Relaxed structures from a DFT study of I on As's site in Al4Sb3As (P-43m)

They can include metastable forms and reference structures, such as a clean host or a free molecule. Learned potentials proposed many of the starting structures, and made any amorphous part.

A periodic cell (Al24As5ISb18, charge +2), relaxed in HSE06:
48
Lattice="-6.0351 -6.0351 6.0351 -6.0351 6.0351 6.0351 -6.0351 0 -12.0703" pbc="T T T"
Al -7.456 1.422 -7.461
Sb -8.993 -2.968 -6.095
As -6.021 0.003 -6.029
Sb -9.001 2.985 -5.984
Al -7.46 -1.429 -4.579
Al -10.614 1.422 -4.59
Al -4.594 1.472 -4.605
Al -10.349 -4.321 -4.329
Sb -3.066 -0.049 -3.07
Sb -15.036 0.06 -3.059
Sb -12.116 -2.968 -2.969
Sb -6.039 -3.018 -3.026
Sb -9.052 -0.008 -3.026
Sb -12.012 2.984 -2.98
Al -4.633 -1.436 -1.455
Al -7.502 1.466 -1.476
Al -10.599 -1.431 -1.43
Al -13.468 1.422 -1.417
Al -10.617 4.598 -1.414
Sb -9.051 -3.018 -0.005
As -12.03 0.008 0.025
As -6.07 0.008 -0.034
Sb -9.051 3.015 -0.005
Al -13.464 -1.439 1.444
Al -7.5 -1.432 1.419
Al -4.629 1.421 1.406
Al -7.485 4.597 1.404
Al -10.598 1.468 1.468
Al -1.707 -1.704 1.696
Sb -12.063 -3.02 3.017
Sb -5.988 -2.97 2.96
Sb -9.048 -0.009 3.014
Sb -3.066 0.058 3.049
Sb -6.09 2.982 2.966
Sb -15.035 -0.052 3.057
Al -7.741 -4.333 4.329
Al -10.638 -1.429 4.567
Al -4.608 -1.431 4.602
Al -7.487 1.422 4.58
Al -13.507 1.47 4.596
As -12.08 0.001 6.017
As -6.034 0.014 6.031
Sb -9.105 2.982 5.974
I -6.038 6.026 6.025
Sb -9.107 -2.969 6.081
Al -7.461 -1.431 7.458
Al -10.647 1.422 7.452
Al -10.369 -1.694 10.368

A periodic cell (Al24As5ISb18, charge +1, net moment 1 μB), relaxed in HSE06:
48
Lattice="-6.0351 -6.0351 6.0351 -6.0351 6.0351 6.0351 -6.0351 0 -12.0703" pbc="T T T"
Al -8.38 -2.328 -9.71
Sb -9.078 0.092 -9.016
Al -10.633 -1.344 -7.452
Al -7.442 1.446 -7.452
I -12.025 -5.969 -6.062
Sb -8.976 -2.939 -6.124
As -12.094 0.032 -5.988
As -6.012 0.023 -6.007
Sb -9.01 3.006 -5.99
Al -13.516 -1.413 -4.565
Al -7.459 -1.426 -4.572
Al -10.626 1.45 -4.575
Al -4.572 1.481 -4.588
Al -10.377 -4.327 -4.418
Sb -12.082 -2.965 -2.974
Sb -6.021 -3.001 -3.009
Sb -9.045 0.012 -3.018
Sb -3.034 -0.013 -3.034
Sb -15.032 0.119 -3.042
Sb -12.003 3.004 -2.962
Al -16.415 -1.609 -1.669
Al -7.496 1.477 -1.455
Al -10.583 -1.427 -1.415
Al -4.616 -1.412 -1.43
Al -13.397 1.425 -1.388
Al -10.623 4.623 -1.411
Sb -9.024 -3.008 0.009
As -6.062 0.028 -0.011
Sb -9.067 3.025 0.001
As -12.02 -0.033 0.074
Al -7.477 -1.422 1.448
Al -4.611 1.445 1.422
Al -7.499 4.583 1.43
Al -13.481 -1.451 1.481
Al -10.598 1.46 1.481
Sb -12.051 -3.018 3.036
Sb -5.927 -2.942 2.963
Sb -15.053 -0.01 3.048
Sb -9.028 0.016 3.035
Sb -6.063 3.008 2.998
Al -7.639 -4.328 4.361
Al -10.621 -1.426 4.578
Al -13.495 1.465 4.6
Al -7.471 1.452 4.619
As -12.104 -0.035 6.02
Sb -9.09 3.008 5.986
Sb -9.073 -2.97 6.076
Al -10.648 1.427 7.397

A periodic cell (Al24As5ISb18), relaxed in HSE06 with forces of up to 0.12 eV/Å left:
48
Lattice="-6.0351 -6.0351 6.0351 -6.0351 6.0351 6.0351 -6.0351 0 -12.0703" pbc="T T T"
Al -7.496 1.41 -7.504
Sb -9.006 -2.958 -6.188
As -6.032 0 -6.056
Sb -9.031 2.981 -6.015
Al -7.478 -1.457 -4.624
Al -4.588 1.437 -4.628
Al -10.671 1.468 -4.559
Al -10.401 -4.337 -4.466
Sb -9.064 -0.021 -3.058
Sb -3.05 -0.041 -3.061
Sb -12.09 3.062 -3.056
Sb -12.107 -2.987 -3.003
Sb -6.034 2.973 -3.037
Al -7.514 1.434 -1.483
Al -10.664 4.574 -1.462
Al -10.581 -1.472 -1.441
Al -4.624 -1.464 -1.448
Al -13.361 1.415 -1.423
Sb -9.019 -3.052 -0.018
As -6.067 0.003 -0.04
Sb -9.09 2.994 -0.038
As -12.011 -0.082 0.051
Al -7.473 -1.453 1.424
Al -4.612 1.409 1.427
Al -7.519 4.555 1.389
Al -13.496 -1.478 1.451
Al -10.601 1.414 1.454
Al -2.661 -2.625 2.623
Sb -5.903 -2.963 2.936
Sb -15.084 -0.037 3.006
Sb -9.026 -0.013 3.015
Sb -3.026 0.013 2.987
Sb -12.073 3.001 2.982
Sb -6.091 2.987 2.971
Al -7.646 -4.337 4.321
Al -10.631 -1.472 4.533
Al -13.508 1.416 4.55
Al -4.647 -1.298 4.62
Al -7.527 1.478 4.625
I -6.016 -5.986 5.977
As -12.122 -0.087 5.96
Sb -9.045 3.076 6.019
Sb -9.086 -2.999 6.054
As -6.107 0.068 6.089
Al -10.655 1.417 7.306
Al -7.51 -1.42 7.488
Sb -9.023 0.129 9.003
Al -10.387 -1.636 10.359

A periodic cell (Al24As5ISb18, charge +2), relaxed in DD-RSH-CAM:
48
Lattice="-6.0351 -6.0351 6.0351 -6.0351 6.0351 6.0351 -6.0351 0 -12.0703" pbc="T T T"
Al -7.455 1.422 -7.461
Sb -8.993 -2.968 -6.095
As -6.021 0.003 -6.029
Sb -9.001 2.985 -5.984
Al -7.46 -1.428 -4.579
Al -10.615 1.421 -4.591
Al -4.595 1.471 -4.606
Al -10.35 -4.321 -4.329
Sb -3.066 -0.049 -3.07
Sb -15.036 0.06 -3.059
Sb -12.116 -2.968 -2.969
Sb -6.039 -3.018 -3.026
Sb -9.052 -0.009 -3.026
Sb -12.012 2.984 -2.98
Al -4.634 -1.436 -1.454
Al -7.501 1.466 -1.475
Al -10.6 -1.43 -1.429
Al -13.467 1.421 -1.416
Al -10.617 4.598 -1.413
Sb -9.051 -3.018 -0.005
As -12.03 0.008 0.025
As -6.07 0.008 -0.034
Sb -9.051 3.015 -0.005
Al -13.464 -1.438 1.444
Al -7.499 -1.431 1.418
Al -4.63 1.421 1.405
Al -7.484 4.598 1.403
Al -10.599 1.467 1.467
Al -1.706 -1.703 1.695
Sb -12.063 -3.02 3.017
Sb -5.988 -2.97 2.96
Sb -9.048 -0.009 3.014
Sb -3.066 0.058 3.049
Sb -6.09 2.982 2.966
Sb -15.035 -0.052 3.057
Al -7.74 -4.334 4.329
Al -10.639 -1.429 4.568
Al -4.609 -1.43 4.603
Al -7.486 1.422 4.581
Al -13.506 1.469 4.596
As -12.08 0.001 6.017
As -6.034 0.014 6.031
Sb -9.105 2.982 5.974
I -6.038 6.026 6.025
Sb -9.107 -2.969 6.081
Al -7.46 -1.431 7.457
Al -10.648 1.421 7.451
Al -10.369 -1.694 10.369

A periodic cell (Al24As5ISb18, charge +1, net moment 1 μB), relaxed in DD-RSH-CAM:
48
Lattice="-6.0351 -6.0351 6.0351 -6.0351 6.0351 6.0351 -6.0351 0 -12.0703" pbc="T T T"
Al -8.382 -2.329 -9.708
Sb -9.076 0.094 -9.018
Al -10.634 -1.34 -7.451
Al -7.441 1.446 -7.451
I -12.032 -5.975 -6.056
Sb -8.976 -2.94 -6.131
As -12.096 0.032 -5.986
As -6.013 0.023 -6.005
Sb -9.011 3.007 -5.991
Al -13.518 -1.412 -4.563
Al -7.459 -1.427 -4.574
Al -10.627 1.45 -4.577
Al -4.571 1.48 -4.588
Al -10.381 -4.329 -4.425
Sb -12.084 -2.966 -2.976
Sb -6.021 -3.001 -3.008
Sb -9.045 0.011 -3.018
Sb -3.031 -0.014 -3.032
Sb -15.032 0.125 -3.041
Sb -12.001 3.007 -2.965
Al -16.418 -1.602 -1.665
Al -7.496 1.476 -1.455
Al -10.584 -1.428 -1.415
Al -4.618 -1.409 -1.429
Al -13.392 1.424 -1.387
Al -10.624 4.626 -1.41
Sb -9.024 -3.008 0.009
As -6.064 0.028 -0.011
Sb -9.069 3.025 0
As -12.019 -0.036 0.075
Al -7.475 -1.424 1.449
Al -4.613 1.445 1.421
Al -7.499 4.582 1.429
Al -13.481 -1.451 1.481
Al -10.599 1.459 1.481
Sb -12.05 -3.019 3.037
Sb -5.92 -2.943 2.963
Sb -15.055 -0.01 3.046
Sb -9.027 0.016 3.035
Sb -6.063 3.009 2.999
Al -7.632 -4.331 4.365
Al -10.62 -1.426 4.579
Al -13.496 1.464 4.599
Al -7.469 1.453 4.62
As -12.105 -0.037 6.019
Sb -9.087 3.011 5.985
Sb -9.072 -2.971 6.078
Al -10.649 1.426 7.393

A periodic cell (Al24As5ISb18), relaxed in DD-RSH-CAM:
48
Lattice="-6.0351 -6.0351 6.0351 -6.0351 6.0351 6.0351 -6.0351 0 -12.0703" pbc="T T T"
Al -7.495 1.409 -7.503
Sb -9.006 -2.959 -6.194
As -6.032 0 -6.055
Sb -9.032 2.981 -6.016
Al -7.478 -1.458 -4.626
Al -4.588 1.436 -4.628
Al -10.672 1.469 -4.56
Al -10.406 -4.339 -4.473
Sb -9.064 -0.022 -3.059
Sb -3.047 -0.042 -3.058
Sb -12.093 3.068 -3.063
Sb -12.109 -2.989 -3.005
Sb -6.034 2.973 -3.036
Al -7.514 1.433 -1.483
Al -10.666 4.576 -1.462
Al -10.582 -1.473 -1.441
Al -4.624 -1.462 -1.446
Al -13.355 1.415 -1.423
Sb -9.018 -3.053 -0.017
As -6.068 0.003 -0.04
Sb -9.092 2.994 -0.04
As -12.01 -0.084 0.052
Al -7.471 -1.454 1.424
Al -4.613 1.408 1.427
Al -7.519 4.554 1.388
Al -13.496 -1.478 1.45
Al -10.601 1.412 1.455
Al -2.664 -2.628 2.626
Sb -5.896 -2.963 2.936
Sb -15.087 -0.037 3.004
Sb -9.024 -0.012 3.016
Sb -3.022 0.011 2.982
Sb -12.072 3.001 2.983
Sb -6.09 2.988 2.971
Al -7.639 -4.34 4.325
Al -10.63 -1.473 4.535
Al -13.508 1.414 4.549
Al -4.648 -1.292 4.621
Al -7.526 1.48 4.626
I -6.023 -5.992 5.984
As -12.123 -0.089 5.959
Sb -9.039 3.083 6.022
Sb -9.084 -3.001 6.057
As -6.109 0.07 6.091
Al -10.655 1.417 7.3
Al -7.511 -1.418 7.49
Sb -9.024 0.135 9.004
Al -10.392 -1.63 10.363
